DFT results

r²SCAN run on ZnO (space group P63mc) with 2.08% Ge occupancy of the Zn sites (8.8×10²⁰ Ge atoms per cm³), periodic charge-neutral doping, pristine r2SCAN lattice constants (remark: not checked against measurements) finished: spin–orbit coupling (SOC) contribution to the Fermi level position above the conduction band bottom for rigid-band filling of the pure host to the same electron density = 0.000 eV
r²SCAN run on F-43m SiGe host with indium incorporated at 3.12% of the silicon lattice positions (7.3×10²⁰ cm⁻³), neutral dopants arranged periodically in an ordered alloy, cell fixed to the undoped r2SCAN cell (remark: not checked against measurements) finished: (E_VBM − EF)_SOC − (E_VBM − EF)_noSOC for the rigid-band pristine host with the same number of holes = 0.055 eV
r²SCAN run on F-43m GaAs host with beryllium incorporated at 3.12% of the gallium lattice positions (6.9×10²⁰ cm⁻³), periodic charge-neutral doping, pristine r2SCAN lattice constants (remark: not checked against measurements) finished: (E_VBM − EF)_SOC − (E_VBM − EF)_noSOC for the rigid-band pristine host with the same number of holes = 0.097 eV
r²SCAN run on InAs (F-43m) with Be on 3.12% of the In sites (5.6×10²⁰ cm⁻³), periodic array of neutral dopants, at the undoped r2SCAN+rVV10 lattice (remark: not checked against measurements) finished: (E_VBM − EF)_SOC − (E_VBM − EF)_noSOC for the rigid-band pristine host with the same number of holes = 0.095 eV